Computed values

bare Al(111) slab, intact adsorbed SiMe2(NMe2)2, surface coverage 0.91 nm⁻²
functional: r2SCAN on r2SCAN+rVV10 geometries
work function with the adsorbate: 2.69 eV

clean TiN(100) surface, intact adsorbed SiF2, surface coverage 0.86 nm⁻²
functional: r2SCAN on r2SCAN+rVV10 geometries
work function with the adsorbate: 3.43 eV

O-covered W(110) (0.50 ML, threefold sites, 2×1), reacted MoO2Cl2 (split into ClMoO2 (on W) and Cl (on W)), surface coverage 0.88 nm⁻²
functional: r2SCAN on r2SCAN+rVV10 geometries
remark: other products may be lower
work function with the adsorbate: 5.30 eV

bare Mo(110) slab, reacted GeCl4 (split into Ge (on Mo) and 4 × Cl (on Mo)), surface coverage 0.89 nm⁻²
functional: r2SCAN on r2SCAN+rVV10 geometries
remark: other products may be lower
work function with the adsorbate: 4.58 eV

bare Cu(111) slab, intact adsorbed Hf(NEtMe)4, surface coverage 0.67 nm⁻²
functional: r2SCAN on r2SCAN+rVV10 geometries
work function with the adsorbate: 3.57 eV

uncovered (111) face of CoSi2 with a terminal silicon–cobalt–silicon trilayer, intact adsorbed PCl3, surface coverage 0.91 nm⁻²
functional: r2SCAN on r2SCAN+rVV10 geometries
remark: at best metastable, as a reacted form is lower
work function with the adsorbate: 5.17 eV

bare Ta(110) slab, reacted Pt(MeCp)Me3 (split into C8H13Pt (on Ta) and CH3 (on Ta)), surface coverage 0.81 nm⁻²
functional: r2SCAN on r2SCAN+rVV10 geometries
remark: other products may be lower
work function with the adsorbate: 3.91 eV